Calculated properties

When ordered Mg₀.₅Cd₀.₅S₀.₅Te₀.₅ (I2₁2₁2₁, No. 24) is calculated with DD-r2SCANH, the calculated width of the largest electronic gap close to EF is 2.667 eV and the calculated HOMO-LUMO energy gap ΔEHL is 2.667 eV.

We ran GW (G0W0 from r2SCAN) on a Sc_La center in Ba₂LaFeO₆ (Fm-3m, No. 225) (substituted fraction x = 1/4) and found that its calculated width of the largest electronic gap close to EF is 1.371 eV and its calculated HOMO-LUMO energy gap ΔEHL is 1.371 eV.

We ran HISS on a Sb_N center (next to 2 Ge and 1 Hf) in HfGeN₂O (Cm, No. 8) (substituted fraction x = 1/14) (remark: doubtful: the cell isn't fully relaxed) and found that its calculated width of the largest electronic gap close to EF is 3.186 eV and its calculated HOMO-LUMO energy gap ΔEHL is 3.186 eV.

We ran r2SCANh on Li3NbO4 (I-43m) and found that its calculated width of the largest electronic gap close to EF is 5.385 eV and its calculated HOMO-LUMO energy gap ΔEHL is 5.385 eV.

When a C_N center (site 1 of 4) in Ba₂TaN₃ (C2/c, No. 15) (substituted fraction x = 1/12) is calculated with r2SCAN+D3(BJ)-ATM, the calculated width of the largest electronic gap close to EF is 1.442 eV and the calculated HOMO-LUMO energy gap ΔEHL is 0.291 eV.

We ran DD-RSH-CAM on a neutral Sr-on-Mn antisite in Sr2MnS2F2 (P-4m2) (28-atom cell) and found that its calculated width of the largest electronic gap close to EF is 4.690 eV, its calculated HOMO-LUMO energy gap ΔEHL is 4.690 eV, its net μ_spin per cell is 5 μB and its largest local spin magnetic moment μ_spin is 4.458 μB.

When a Te_S center (site 5 of 8) in ordered Hg₀.₂₅Zn₀.₇₅S (Pm, No. 6) (substituted fraction x = 1/16) is calculated with SCAN+rVV10, the calculated width of the largest electronic gap close to EF is 0.984 eV and the calculated HOMO-LUMO energy gap ΔEHL is 0.984 eV.

We ran HSE06 on a Hf_Sc center in LaLuSc₂O₆ (Imm2, No. 44) (substituted fraction x = 1/6) and found that its calculated width of the largest electronic gap close to EF is 5.350 eV and its calculated HOMO-LUMO energy gap ΔEHL is 0.000 eV.

We ran GW (G0W0 from HSE06) on an Al_In (q = 0) center (site 3 of 3) in ordered In₀.₃₇₅Ga₀.₅Al₀.₁₂₅As (Amm2, No. 38) (32-atom host supercell) and found that its calculated width of the largest electronic gap close to EF is 1.215 eV and its calculated HOMO-LUMO energy gap ΔEHL is 1.215 eV.

We ran PBEsol on a Br_Se center (site 2 of 3) in ordered RbSbS₀.₅Se₁.₅ (P1, No. 1) (substituted fraction x = 1/12) (remark: doubtful) and found that its calculated width of the largest electronic gap close to EF is 0.566 eV.

When TlCoCl3 (P63/mmc) is calculated with HSE06, the calculated width of the largest electronic gap close to EF is 2.995 eV, the calculated HOMO-LUMO energy gap ΔEHL is 2.995 eV and the largest local spin magnetic moment μ_spin is 2.694 μB.

When indium niobate (InNbO₄) (P2/c, No. 13) is calculated with WC, the calculated width of the largest electronic gap close to EF is 3.084 eV and the calculated HOMO-LUMO energy gap ΔEHL is 3.084 eV.